Cr on Si's site at the perfect screw dislocation in Si (Fd-3m) (Burgers vector 1/2⟨110⟩, line along ⟨110⟩, core structure: glide set, reconstructed with a double period, one defect per 15.4 Å of line) was studied in DFT (r2SCAN), where its distance from Cr to its nearest atom (in the bulk, charge 0) equals 2.41 Å, its Löwdin charge of Cr (in the bulk, charge 0) equals 0.72 e, its Hirshfeld moment of Cr (in the bulk, charge 0) equals 2.75 μB and its relaxation volume (in the bulk, charge 0) equals 3.4 Å³.